Computed values

compound & system & method & remark & impurity segregation energy with respect to the substitutional position in bulk Cu (negative = attractive) [eV] \\
\hline
Re solute at the Σ5(310)[001] STGB in fcc Cu & substituting on the most compressed Cu site, one solute atom per 0.81 nm² & r2SCAN & this method missed its lab check & 0.39 \\